| Compound | Symmetry | System | Functional | Remark | Result | lab value |
|---|---|---|---|---|---|---|
| Hg4AsP7 | P1 | - | GGA-PBEsol | doubtful | mean electronic relative permittivity 13.79; long-wavelength refractive index (mean over directions) 3.713 | - |
| Al2PSb | Pmc21 | - | GGA-PBEsol | doubtful | mean electronic relative permittivity 10.45; long-wavelength refractive index (mean over directions) 3.233 | - |
| HfPtO4 | I41md | - | GGA-PBEsol | doubtful | mean electronic relative permittivity 7.421; long-wavelength refractive index (mean over directions) 2.724 | - |
| YInO3 | Cm | - | r2SCAN+D3(BJ)-ATM | - | mean electronic relative permittivity 4.321; long-wavelength refractive index (mean over directions) 2.079 | - |
| SiO2 | P21/c | biaxially strained by -0.8% in the (001) plane | GGA-PBEsol | - | mean electronic relative permittivity 2.276; long-wavelength refractive index (mean over directions) 1.509 | unstrained SiO2 (phase not stated): electronic permittivity 2.3 (from n squared), refractive index 1.55 (mean index) |
| MgCdZn2Se4 | I-42m | - | r2SCAN+D3(BJ) | - | mean electronic relative permittivity 5.783; long-wavelength refractive index (mean over directions) 2.405 | - |
| NbPO5 | P4/nmm | - | GGA-PBEsol | - | mean electronic relative permittivity 4.166; long-wavelength refractive index (mean over directions) 2.041; birefringence (extraordinary less ordinary index) -0.036 | - |
| Ra4TeSeF4 | Cmmm | - | GGA-PBEsol | - | mean electronic relative permittivity 4.393; long-wavelength refractive index (mean over directions) 2.096 | - |
| SnPb3Cl8 | Cm | - | r²SCAN | - | mean electronic relative permittivity 4.063; long-wavelength refractive index (mean over directions) 2.016 | - |
| Mg2SnGeAs2P2 | C2 | - | GGA-PBEsol | doubtful | mean electronic relative permittivity 10.77; long-wavelength refractive index (mean over directions) 3.282 | - |
| LaYCN2O2 | P3m1 | - | DFT-LDA | - | mean electronic relative permittivity 4.218; long-wavelength refractive index (mean over directions) 2.054; birefringence (extraordinary less ordinary index) 0.318 | - |
| Fr2CsHF2 | C2/m | - | r²SCAN | - | mean electronic relative permittivity 2.601; long-wavelength refractive index (mean over directions) 1.613 | - |